Q: What does r²SCAN+rVV10 give for GeF2 (P2_12_12_1, orthorhombic)?
A: The rms displacement along one axis at 298 K (Ge) is 0.136 Å and the rms displacement along one axis at 298 K (F) is 0.168 Å.

Task: estimate the HSE06 hybrid DFT result for Cr on Si's site in amorphous Si3N4 (mean over sites) (remark: this method failed its lab check in oxides; a learned potential made the glass).
Answer: transition level above valence band (+1/0) 0.83 eV and transition level below conduction band (+1/0) 3.38 eV

Task: estimate the r²SCAN+U result for a random alloy of Ni0.75Mn0.25TiO3 (R-3).
Answer: net spin moment 0.00 μB/atom

Task: estimate the r²SCAN+rVV10 result for AuIn2Se4 (I-4).
Answer: field gradient Vzz (Au) -1.53 ×10²¹ V/m², field gradient's asymmetry (Au) 0.00, quadrupole coupling size (Au) 20.2 MHz and highest NQR line (Au) 10.1 MHz